We ran ωB97M-V//ωB97X-D3(BJ) on the EI fragmentation of gaseous P(NH<sub>2</sub>) to P⁺ (P(NH<sub>2</sub>) + e⁻ → P⁺ + NH<sub>2</sub> + 2e⁻) (remark: not checked against measurements; a ground state's spin is unsure) and found that its thermochemical threshold E<sub>th</sub>(0 K) is 13.47 eV.
We ran PBE0-D3(BJ)//ωB97X-D3(BJ) on the reaction RhCl(PF3)2(g) + e⁻ → Rh(PF3)2⁻(g) + Cl(g) (remark: not checked against measurements) and found that its thermochemical threshold E<sub>th</sub>(0 K) is 1.22 eV.